{"formula": "orthorhombic BiAgPd₃Ni₃", "sg": "No. 38", "xc": "r2SCAN+SOC", "magnetic moment [Bohr magnetons per atom]": 0.19}
{"formula": "monoclinic NiAuBaF₆", "sg": "No. 5", "xc": "HSE06", "magnetic moment [Bohr magnetons per atom]": 0.11}
{"formula": "Fe4Al3", "case": "(001) film, about 10 Å thick ({100} on the underlying cubic axes), with In for the outermost Al", "xc": "WC", "magnetic moment [Bohr magnetons per atom]": 1.19}
{"formula": "CdCoO2", "sg": "P4/mmm", "xc": "HSE06", "magnetic moment [Bohr magnetons per atom]": 0.75}